Computed values

protonolysis reaction MoO2Br2(g) + CH3CH2OH(g) → MoO2(CH3CH2O)Br(g) + HBr(g); r2SCAN-D4//ωB97X-D3(BJ) (remark: the same calculation in ωB97M-V missed its lab check on transition metals' reaction enthalpies); ΔH of reaction at 298 K 1.6 kJ mol⁻¹
intermediate of the gas-phase reaction Hf(N(CH3)2)3Cp + Si(NH2)4 → Hf(N(CH3)2)2(NH2)Cp + Si(NH2)3(N(CH3)2), singlet, with both the old and the new bonds; second reactant: a molecular model of an amino group; surface modeled: silicon nitride; r2SCAN-D4//ωB97X-D3(BJ) (remark: not checked against measurements); ΔH_298 with respect to the isolated reactants -29.5 kJ mol⁻¹
amorphous oxide of In and Ga in the atomic ratio 1:2, O atom (bonded to 2 In and 1 Ga; 3.03 Å from the defect) at an O vacancy (charge 0; the missing O was bonded to 2 In and 1 Ga; nearest metals In at 1.6 Å, Ga at 1.8 Å, In at 2.7 Å, Ga at 3.0 Å and Ga at 3.3 Å); r2SCAN (remark: such values missed their lab check; a learned potential made the glass); ¹⁷O C_Q 5.68 MHz; quadrupolar asymmetry parameter ηQ 0.28
O_i near the a-HfO2/a-In2O3 interface, 2.4 Å into amorphous HfO2 from interface 1, bonded to 1 Hf + 2 O at charge +2 and to 2 Hf + 2 In at charge -2; HISS (remark: one site in one model; the defect moves or rebonds away from this site; its depth differs with its charge; the same calculation in HSE06 missed its lab check); effective electron correlation energy, U_eff, of the defect in charge state +1 0.21 eV
bare GeO2 rutile (110), etch step Cl2(g) → Cl (on 1 Ge) + Cl (on 1 O) (Cl2 breaking its Cl-Cl bond), lateral cell size: 1.07 nm²; transition-state theory on rev-vdW-DF2//r2SCAN+rVV10 (remark: not checked against measurements; sensitive to the slab's thickness); log₁₀[r(1 Torr, 25 °C)/s⁻¹] for reaction from the gas phase (r per free site) -1.9; log₁₀[r(1 Torr, 250 °C)/s⁻¹] for reaction from the gas phase (r per free site) -0.4; log₁₀[r(1 Torr, 600 °C)/s⁻¹] for reaction from the gas phase (r per free site) 0.5; log10 k (k in s⁻¹, reaction from the adsorbed state, 25 °C) -0.1; log10 k (k in s⁻¹, reaction from the adsorbed state, 250 °C) 4.9; log10 k (k in s⁻¹, reaction from the adsorbed state, 600 °C) 7.5
rhombohedral Bi2Te3 (R-3m), Ar interstitial defect; DD-RSH-CAM (remark: a lower state may be missing; this method missed its lab check); only stable charge state 0.00 e
gas-phase dissociative ionization e⁻ + Ti(OMe)3(OSiMe3) → Ti(OMe)2(OSiMe3) + OCH3⁺ (rearranged) + 2 e⁻; B2GP-PLYP-D3(BJ)//ωB97X-D3(BJ) (remark: not checked against measurements); thermochemical threshold Eth(0 K) 11.38 eV
GaAs (F-43m), O on the As sublattice at the Ga-terminated core of the Frank partial dislocation of vacancy character, Burgers vector b = 1/3⟨111⟩, dislocation line ∥ ⟨110⟩, stacking fault plane (111), most stable core found, defect spacing along the line 16.0 Å; r2SCAN (remark: this method missed its lab check in Si; includes the potential of a charged line, which depends on the cell); binding energy to the dislocation (positive = attractive) at a Fermi level 0.09 eV above the VBM 0.94 eV; binding energy to the dislocation (positive = attractive) at a Fermi level 0.85 eV above the VBM 1.43 eV
HfS2 (P-3m1) with N on 5.56% of the S sites (1.7×10²¹ cm⁻³), bulk layered crystal, periodic array of neutral dopants, at the undoped r2SCAN+rVV10 lattice, no spin-orbit coupling; LAK on r2SCAN+rVV10 geometries (remark: the same calculation in HSE06 missed its lab check); calculated bandgap shift of the undoped host with the same number of holes and a uniform compensating background 0.052 eV; optical effective mass of the undoped host with the same number of holes in a jellium background 0.944 m_e; unscreened plasma energy Ep of the host crystal with the same hole density compensated by jellium instead of dopant ions 1.56 eV
HCOOH* → HCOO* + H* on Ir(111) precovered with 7.8 CO/nm², periodic surface cell of 1.03 square nanometres; r2SCAN+rVV10//rev-vdW-DF2 (remark: not checked against measurements); ΔEr (each adsorbed species calculated separately) -0.68 eV
zincite (ZnO), defect pair of a Mg atom occupying a Zn lattice site and a Li atom occupying a Zn lattice site, charge 0, spin 1/2, about Cs symmetry, nucleus: O with 1 Li at 1.88 Å and 3 Zn at 1.94 to 1.95 Å, 3.41 Å from the atom with the most spin, mean of 2 alike; r2SCAN on HSE06 geometries; ¹⁷O NQCC 2.88 MHz; Voronoi spin population of the atom 0.025 electrons
AuAl2 (Fm-3m), Na diffusion via vacancies, occupying the Al lattice site, associated with a missing Al atom; r2SCAN; Bader charge of Na in the lowest-energy configuration 0.78 e; μ(Na) in the lowest-energy state 0 Bohr magnetons; defect-induced volume change upon relaxation, lowest-energy state 6.9 Å^3; closest Na-Au contact in the lowest-energy structure 2.68 angstrom; closest Na-Al contact in the lowest-energy structure 3.09 angstrom
β-Si3N4(0001) surface with 6.0 NH2/nm² and 6.0 NH/nm², reaction N-SiHCl2* + NH2 → N-SiHCl(NH2)* + Cl (ligand's substitution by a radical; following N-H* + SiHCl3 → N-SiHCl2* + HCl; the grafted Si is bonded to one NH of the surface), 1.50 nm² simulation cell; transition-state theory on r2SCAN+rVV10 (remark: not checked against measurements; a barrierless path may exist; a higher saddle may lie on the way; a lower path may exist; an electron probably moves on adsorption; the products lie above the transition state; the surface has already gained unpaired spins); log10 of the surface reaction rate constant in s⁻¹, starting from the adsorbed state, at 100 °C -1.0; log10 of the surface reaction rate constant in s⁻¹, starting from the adsorbed state, at 200 °C 2.1; log10 of the surface reaction rate constant in s⁻¹, starting from the adsorbed state, at 300 °C 4.1; log10 of the surface reaction rate constant in s⁻¹, starting from the adsorbed state, at 400 °C 5.5
HfO2 (Pca21), C on O's site next to C on O's site, charge +4, at a 4-fold site of O, C1 symmetry, local vibrational mode: the highest of 4, shared by the defect's C and C; r2SCAN (remark: its lab check passed, but had no case like this); harmonic vibrational frequency 1505 1/cm; harmonic LVM frequency ω of the doubly ¹³C-labeled defect (both ¹²C replaced) 1447 1/cm
alpha-Al2O3 (R-3c), defect pair of a F atom occupying an O lattice site and a Cl atom occupying an O lattice site, charge +1, spin 1/2, about C1 symmetry, nucleus: Al with 5 O at 1.80 to 2.20 Å, with the most spin; r2SCAN on HSE06 geometries (remark: this charge is never the stable one); ²⁷Al nuclear quadrupole coupling constant (NQCC) -5.73 MHz; Voronoi spin population of the atom 0.237 electrons
Os-substituted 2H-MoSe2 (P63/mmc, 4.17% of Mo replaced, N_Os = 6.7×10²⁰ cm⁻³), bulk layered crystal, periodic array of neutral dopants, at the undoped r2SCAN+rVV10 lattice, a competing form, site symmetry -6m2; r2SCAN+rVV10 (remark: not checked against measurements); energy difference from the preferred form (site symmetry mm2) 0.29 eV; average Os nearest-neighbor distance 2.500 angstrom; magnitude of the Os off-centring from the lattice site 0.00 angstrom; M_tot per dopant 1.85 Bohr magnetons